| Compound | Space group | Theory | Result | lab value |
|---|---|---|---|---|
| CsBaSb | Pnma | r2SCAN+rVV10 | pressure derivative of the average refractive index (dn/dP) 33.15 10⁻³ per GPa; maximum stress-optic coefficient 43.98 per TPa; maximum acousto-optical figure of merit n⁶p²/(ρv³) for longitudinal sound waves 74.1 10⁻¹⁵ s³/kg; Brillouin figure (n⁷p²/ρv)_max 512.9 10⁻⁹ m² s/kg | - |
| rhombohedral barium cerate | R-3c | r²SCAN | crystal density 6.30 g/cm^3; energy above the lowest-energy combination of other phases -36 meV atom⁻¹; cohesive energy (E_coh) 6.33 eV atom⁻¹ | BaCeO3 (perovskite type, Pnma): density 6.355 g/cm³ (X-ray cell volume) |
| NbBeAs | P4/nmm | r²SCAN | ΔE_f 0.0 eV atom⁻¹ | - |
| MoPSe2 | P-3m1 | HSE06 | calculated smallest valence-to-conduction band separation at the same k-point 1.81 eV | - |